DFT results

compound & space group & theory & result & measured \\
\hline
AgO & P42/mmc & r2SCAN & ρ 7.08 g/cc; atomisation energy per atom 3.01 eV atom⁻¹; DOS at the Fermi level 0.423 per eV per atom & AgO (P21/c): density 7.5 g/cm³ (298 K) \\
KCu2Te2 & #139 & r2SCAN+rVV10 & ρ 5.58 g/cc; decomposition energy (negative if stable) -16 meV per atom; atomisation energy per atom 3.33 eV atom⁻¹; DOS at the Fermi level 0.33 per eV per atom & - \\
Cr3CNCl2 & #160 & r2SCAN+rVV10 & computed E_g^dir 0.51 eV & - \\
LaOsP & #198 & PBE & net magnetic moment μ 0.00 μ_B/atom & - \\